First-principles data

scalar-relativistic r2SCAN gives the nitrogen–sodium neutral-atom pair in isolation (lowest-lying electronic state obtained) a ΔE from the lowest to the next-lowest electronic configuration found at R = 0.6 Å of 0.60 eV, a ΔE from the lowest to the next-lowest electronic configuration found at R = 0.7 Å of 0.61 eV, a ΔE from the lowest to the next-lowest electronic configuration found at R = 1.3 Å of 0.66 eV, a ΔE from the lowest to the next-lowest electronic configuration found at R = 1.4 Å of 0.36 eV, a ΔE from the lowest to the next-lowest electronic configuration found at R = 1.6 Å of 0.69 eV and a ΔE from the lowest to the next-lowest electronic configuration found at R = 1.8 Å of 0.13 eV.
HSE06-D3//r2SCAN+rVV10 gives aniline adsorbed on amorphous SiO2 with 4.1 OH per nm² (non-dissociative adsorption, θ = 0.69 nm⁻²) (remark: the same calculation in r2SCAN+rVV10 missed its lab check; one small patch, and a learned potential made the glass; the surface is metastable, as it has a lower form) an adsorption energy E_ads (negative = exothermic) of -1.16 eV.
ωB97M-V//r2SCAN+rVV10 with a CCSD(T) cluster correction predicts that the etch step (*Si)SiF3 + HF(g) + H2O(g) → *SiH + H2O(g) + SiF4(g) (HF breaking the last Si-Si back bond, with H2O as the proton's relay; once the site has reacted with 2 HF) on Si(100)-(2×1), with one H on each dimer atom (1.18 nm² cell) (remark: r2SCAN+rVV10 missed its lab check on barriers) has a barrier height measured from the adsorbed state of 1.67 eV, a transition state energy with respect to the separated reactants of 0.90 eV and a backward barrier from the adsorbed product state of 2.92 eV.
r2SCAN+rVV10 on r2SCAN geometries gives cleavage fracture on (100) planes in ZrC [Fm-3m] (cleaved between atomic layers 2.36 Å apart, each surface terminated by both Zr and C) (remark: not checked against measurements) a relaxed W_sep (1×1 cell, total for the two surfaces) of 3.94 J/m^2, an unrelaxed work of separation (both surfaces combined) of 4.10 J/m^2 and a rigid-block cohesive strength estimated at the separation of maximum traction in r2SCAN of 28.1 GPa.
r2SCAN+rVV10//rev-vdW-DF2 predicts that the reaction HiPr-amd* → iPr-amd* + H* on Al/Ni-terminated NiAl(110) (HiPr-amd: N,N'-diisopropylacetamidine, iPr-amd: N,N'-diisopropylacetamidinate) (remark: the same calculation in rev-vdW-DF2 missed its lab check) has an ETS − EIS, with the adsorbed reactant as initial state of 0.56 eV and a TS energy vs. gas-phase reactant of -0.91 eV.
PW6B95-D3(BJ)//ωB97X-D3(BJ) predicts that the gas-phase ligand exchange Ti(N(CH3)2)4 + SiH2Cl2 → Ti(N(CH3)2)3Cl + SiH2ClN(CH3)2 (remark: not checked against measurements) has an enthalpy barrier at 298 K with respect to the free reactants on the singlet potential energy surface of -10.8 kJ/mol.
HSE06 on r2SCAN geometries gives a Ga atom (neighbours O at 1.82, 1.86, 1.86 and 1.87 Å; nearest metal Ga at 3.11 Å; 4.95 Å from the defect) at an O vacancy holding one H (charge 0; as H on metal; the missing O was bonded to 3 Ga; nearest metals Ga at 1.1 Å, Ga at 1.8 Å, Ga at 3.0 Å, Ga at 3.5 Å and Ga at 3.7 Å) in amorphous Ga2O3 (remark: not checked against measurements; a learned potential made the glass; this method's Ga and In couplings were 30 to 70% too small in two measured radicals; the isotropic part lacks core polarization; this form is never the stable one in HSE06) an isotropic hyperfine coupling a_iso of gallium-69 of 11.5 MHz, a ⁶⁹Ga principal HFCC (smallest in magnitude) of 10.9 MHz, a ⁶⁹Ga hyperfine coupling Ayy (intermediate-magnitude principal value) of 11.0 MHz and a principal ⁶⁹Ga hyperfine coupling constant of largest magnitude of 12.6 MHz.
r²SCAN predicts that an O atom (of a hydroxyl; neighbours Zn at 2.00 Å (which has 5 O), Zn at 2.07 Å (4 O), In at 2.16 Å (6 O); H at 0.994 Å; 0.99 Å from the defect) at interstitial H (charge +1; as a hydroxyl; nearest metals Zn at 2.3 Å, Zn at 2.4 Å, Zn at 2.5 Å, In at 2.5 Å and In at 2.7 Å) in amorphous InGaZnO4 (remark: such values missed their lab check; a learned potential made the glass) has a ¹⁷O quadrupolar coupling constant C_Q of -4.01 MHz and an asymmetry parameter of the nuclear quadrupole interaction of 0.19.
r²SCAN predicts that wurtzite AlN with Ca on 8.33% of the cation sites and Zr on 8.33% of the cation sites (stress-free, one quasi-random Al40Ca4Zr4N48 cell) (remark: the same calculation in r2SCAN+rVV10 missed its lab check) has a k_t² of 8.9 %.
PBEsol on r2SCAN geometries gives shear displacement by [10-1] across the (101) plane in TiO2 [P42/mnm] (d = 0.76 Å between the atomic planes on either side of the cut) (remark: not checked against measurements; the crystal is soft or unstable, so it depends on the cell's height) an unstable stacking fault energy γ_usf with in-plane relaxation also allowed of 1800 mJ/m².
transition-state theory on HSE06-D3(BJ)//r2SCAN+rVV10 predicts that the reaction O-H* + HfCpCl3 → O-HfCl3* + CpH (HfCpCl3 = trichloro(cyclopentadienyl)hafnium) on Cu2O(100) slab with 5.6 bridge-bonded OH per nm² (native Cu oxide model) (cell footprint 1.43 nm², gas pressure set to 10 Pa) (remark: r2SCAN+rVV10 missed its lab check on sticking probabilities; includes a rearrangement of the surface; with estimated vibrations) has a lg(r_net / s⁻¹) per site, competing pathways excluded, T = 150 °C of 1.1, a lg(r_net / s⁻¹) per site, competing pathways excluded, T = 250 °C of 3.0, a lg(r_net / s⁻¹) per site, competing pathways excluded, T = 350 °C of 2.5 and a lg(r_net / s⁻¹) per site, competing pathways excluded, T = 450 °C of 2.0.
r2SCAN+rVV10 predicts that monoclinic P21/c Hf0.5Zr0.5O2 doped with 6.25% Ti on the cation sites (on a (001) polar-phase template at +3% epitaxial strain, in its own energetically favored orientation, one Hf15Zr15Ti2O64 quasirandom configuration) (remark: not checked against measurements) has an average clamped static dielectric constant of 20.2, a clamped static ε⊥ with the long axis and the twofold axis in-plane of 22.8, an average ion-clamped dielectric constant ε∞ of 4.82, a smallest principal value of εr^S (static) of 16.5, an intermediate principal static κ at fixed strain of 21.0 and a maximum principal static dielectric constant, strain-clamped of 23.1.
r2SCAN + dilute-defect thermodynamics with r2SCAN vibrations predicts that interstitial Al in AuAl2 [Fm-3m] (in an open site, not as a dumbbell, lowest such form found) (remark: not checked against measurements) has a log₁₀ of the thermal-equilibrium defect concentration per lattice site at 400 °C at exact stoichiometry of -11.5, a log10 ceq (per lattice site) at 400 °C, Al-rich by 0.2 at.% of -9.1 and a log10 ceq (per lattice site) at 400 °C, Au-rich by 0.2 at.% of -14.0.
DD-PBE0 on HSE06 geometries predicts that an oxygen divacancy (Vac_O–Vac_O) in monoclinic ZrO2 [P21/c] (charge state -1, total spin 1/2, O sites with CN = 4 (avg. O–Zr 2.21 Å) and CN = 4 (avg. 2.21 Å), point group ≈ Ci) has a total net spin on oxygen atoms of 0.23 electrons and a total net spin on zirconium atoms of 0.77 electrons.
PBEsol ΔSCF on r2SCAN+rVV10 geometries gives an O atom (bonded to C, and to Hf of the surface) of intact adsorbed CF3COOH on hydroxylated m-HfO2(-111) with terminal and bridging OH coverages of 2.3 and 2.3 nm⁻² (adsorbate coverage of 0.76 per nm²) (remark: not checked against measurements; at best metastable, as a reacted form is lower; a bond of the surface opens) an O 1s BE shift (reference: O attached to C in CF3COOH vapor) of -3.11 eV.
LDA gives polar orthorhombic (Pca21) Hf0.5Zr0.5O2 with Sc on 6.25% of the cation sites and compensating vacancies on 1.56% of the O sites (film orientation (111), 0% biaxial strain, single quasi-random Hf15Zr15Sc2O63 supercell, lowest unconstrained path located for switching 32 formula units) (remark: not checked against measurements; its saddle is one of uniform reversal) a switching barrier Eb of 38.7 meV per formula unit.
r2SCAN+rVV10 gives single Nb atom on freestanding 1T-PtS2 monolayer with one S vacancy in the top S layer (landing site when arriving from above) a Bader effective charge of Nb, positive for electron loss of 1.40 e, a m_Hirshfeld(Nb) of 0.98 μ_B, a total magnetization of 1 μ_B and a shortest Nb-Pt distance of 2.45 Å.
ωB97M-V//ωB97X-D3(BJ) gives the gas-phase dissociative ionization e⁻ + IrMe(CO)2 → IrMe(CO)⁺ + CO + 2 e⁻ (remark: not checked against measurements) a thermodynamic energy threshold E_thr at 0 K of 9.75 eV.
transition-state theory on optB88-vdW//r2SCAN+rVV10 predicts that the reaction HfCl4 → HfCl3* + Cl* at a full inhibitor layer of butanethiol (bound by BuSH → C4H9S* + ½ H2; 5.7 per nm²), less one molecule per cell, on clean (0001) surface of ruthenium (cell footprint 1.57 nm², gas pressure set to 10 Pa) (remark: not checked against measurements; from a constrained structure, not a true saddle; the top may be a constrained point on the way into the layer; with estimated vibrations) has an Arrhenius activation energy of the reaction from the adsorbed state at 250 °C of 0.68 eV, a log k (base 10, k in s⁻¹) for the surface reaction from the adsorbed state at 250 °C of 5.5, a log10 of the reverse rate constant in s⁻¹ at 250 °C of 3.6 and a log10 of the forward rate per site in s⁻¹ at 250 °C, ignoring the reverse reaction of -2.4.
LC-ωPBE-D3(BJ)/SMD//B3LYP-D4 gives the cleavage of the Ti–O bond by NH3 in water for the Ti(OH)3-OTi(OH)3 cluster model of TiO2 (3 additional explicit water molecules, 1 M etchant, pathway in which the metal first binds the incoming group) (remark: this method missed its lab check; the change with temperature is unreliable; the metal has fewer neighbors than in many solids, so may react far more easily than its film; the metal may hold too few waters; ωB97M-V's barriers on metals are below measured ones; forms with a further bridge, which can be much lower, were left out) a lg(k/s⁻¹) per bond from Eyring theory at 80 °C and c(etchant) = 1 mol/L of 3.9.
ωB97M(2)//PBE0-D3(BJ) predicts that the gas-phase reaction Ru(Me-amd)2 + H2O → Ru(OH)(Me-amd) + HMe-amd (Me-amd: N,N'-dimethylacetamidinato) (remark: not checked against measurements; the saddle lies below the separated products; the barrier from the reactants' complex may be much higher) has a ΔH‡ (298 K), one step, relative to separated reactants of 19.6 kJ/mol.
r²SCAN predicts that a phosphorus substitutional on silicon (P_Si) in beta-Si3N4 (net charge +1 e) (remark: such values missed their lab check) has an initial-state EB(defective) − EB(pristine) for N 1s, averaged over 4 atoms 1.7 Å from the defect center of 1.50 eV, a defect-induced change in the 1s binding energy of one nitrogen atom 3.1 Å from the center of the defect (initial-state model, relative to the perfect crystal) of 0.47 eV, a defect-induced change in the 1s binding energy of one nitrogen atom 3.3 Å from the center of the defect (initial-state model, relative to the perfect crystal) of 0.52 eV and a defect-induced change in the 1s binding energy of one nitrogen atom 3.4 Å from the center of the defect (initial-state model, relative to the perfect crystal) of 0.49 eV.
LDA gives wurtzite Al0.67Sc0.33N alloyed with Y at 8.33% of the cation sites ((0001) film, +2% biaxial strain, one Al28Sc16Y4N48 SQS) (remark: not checked against measurements) a static dielectric tensor component ε11 = ε22 at constant strain (3 ∥ c) of 10.72 and a c-axis static dielectric constant, strain-clamped of 17.76.
ωB97X-D3(BJ) gives gaseous ZrCl(OMe)2 (name: chlorodimethoxozirconium) a zero-point energy of 2.297 eV.
binary-encounter-Bethe (BEB) theory on Hartree-Fock orbitals with an ωB97M-V threshold gives gaseous Sn(SiCl3)Cl3 (name: trichloro(trichlorosilyl)tin) (remark: not checked against measurements) a maximum total ionisation cross section by electron impact of 22.7 Å² and an electron impact energy at maximum σ_ion of 70 eV.
one-shot HSE06 on r2SCAN+rVV10 orbitals and geometries gives a free-standing (011) film of 10 cation layers cut from polar orthorhombic (Pca21) Hf0.5Zr0.5O2 (polar axis c, Hf and Zr in alternate planes, bare) (remark: not checked against measurements; it may have no barrier to the lower form; only metastable; the k-mesh can miss a band edge) an EA (bulk band edge, positive polar face) of 0.24 eV and an electron affinity E_vac − EC (bulk EC, surface with negative bound polarization charge) of 2.70 eV.
r2SCAN on r2SCAN+rVV10 geometries gives a surface O atom (bonded to H and 2 Al; donating an H bond to Cl; 2.4 Å below the adsorbate-free surface's top heavy atom) beside intact adsorbed AlMe2Cl on amorphous Al2O3 with 7.2 OH per nm² (coverage 0.90 per nm²) (remark: one small patch, and a learned potential made the glass; the surface is metastable, as it has a lower form; a bond of the surface opens) a Q_Bader of O (ground state) of -1.54 e and an O Bader charge (core-hole state, incl. hole charge) of -0.91 e.
HSE06 gives a gallium substitutional on indium (Ga_In) in InN a dNN(Ga–N) at q = 0 of 1.99 Å and a displacement of Ga from the lattice site in charge state 0 of 0.01 Å.
unimolecular rate theory on PBE0-D3(BJ) predicts that gaseous CH3CCC(CH3)O (10 Pa in 100 Pa of N2) (remark: the same calculation in ωB97M-V missed its lab check on main-group rates; faster routes may be missing) has a log k upper limit (base 10, k in s⁻¹) for total one-step unimolecular decomposition at 100 °C of -28.5, a log k upper limit (base 10, k in s⁻¹) for total one-step unimolecular decomposition at 200 °C of -18.5, a log k upper limit (base 10, k in s⁻¹) for total one-step unimolecular decomposition at 300 °C of -12.0, a log k upper limit (base 10, k in s⁻¹) for total one-step unimolecular decomposition at 400 °C of -7.5 and a conservative (lower-bound) decomposition temperature, total one-step unimolecular rate of 0.01 s⁻¹ of 580 °C.
PBEsol on rescaled r2SCAN geometries predicts that an unsupported 0.51-nm-thick nanosheet with (110) faces, made of Cu [Fm-3m] (4 monolayers) (remark: this method missed its lab check on elements' work functions) has an electron work function of 4.54 eV.
rev-vdW-DF2 gives AlH2Cp adsorbed on Al/Co-terminated CoAl(110) (remark: this method missed its lab check) a formation energy (against AlH2Cp(g)) of -3.89 eV and a formation energy E_f with respect to solid aluminum and gaseous CH4 and H2 of 2.69 eV.
RPBE//rev-vdW-DF2 gives Ta(N(CH3)2)2 adsorbed on N-terminated ε-TaN(10-11) (remark: the same calculation in rev-vdW-DF2 missed its lab check) a formation energy taking Ta(s), CH4(g), NH3(g) and H2(g) as the reference states of 3.32 eV.